Calculated properties

Ba2Sr6Au(111) surface [#225], 7.0 Å film by r2SCAN+SOC (remark: doubtful) -> average DOS within approximately ±0.2 eV of the Fermi level 1.072 states/eV per atom